| formula | symmetry | case | theory | remark | common logarithm of the equilibrium H-to-host atom ratio in solid solution at 100 °C | common logarithm of the equilibrium H-to-host atom ratio in solid solution at 400 °C | common logarithm of the equilibrium H-to-host atom ratio in solid solution at 800 °C |
|---|---|---|---|---|---|---|---|
| cubic HfN | Fm$\bar{3}$m, no. 225 | hydrogen at an interstitial site, at 1 bar H$_{2}$, assuming no compound formation | PBEsol on rescaled r2SCAN geometries | not checked against measurements | -23.7 | -14.8 | -10.7 |
| trigonal Nb$_{2}$N | P$\bar{3}$1m, no. 162 | hydrogen at an interstitial site, at 1 bar H$_{2}$, assuming no compound formation | RPBE on rescaled r2SCAN geometries | not checked against measurements | -5.1 | -4.5 | -4.2 |